Simulation summary

- triclinic BaLi2GeSSe3 (P1, triclinic): PBEsol (remark: doubtful: it relaxed to a cell whose proportions differ from the given one's by over 8%) theoretical VBM–CBM gap 1.36 eV
- trigonal HfWCN (P3m1, trigonal): r2SCAN+rVV10 theoretical VBM–CBM gap 0.00 eV
- Mn2CoAl (F-43m), -0.75% biaxial strain in the (110) plane: N12 (remark: doubtful) theoretical VBM–CBM gap 0.00 eV
- CsCu2P (I41/amd), at 0.5 GPa: B3PW91 theoretical VBM–CBM gap 2.10 eV
- trigonal MgZn5Se2Te4 (P3m1, trigonal), uniaxially strained by +2.25% along [1-100]: HSE06 theoretical VBM–CBM gap 1.60 eV
- rhombohedral AgSb2S4 (R-3m, rhombohedral): LDA theoretical VBM–CBM gap 0.00 eV
- orthorhombic PdAu4 (Immm, orthorhombic): PBEsol theoretical VBM–CBM gap 0.00 eV
- monoclinic InAl5P5Sb (Cm, monoclinic): evGW0@r2SCAN theoretical VBM–CBM gap 1.66 eV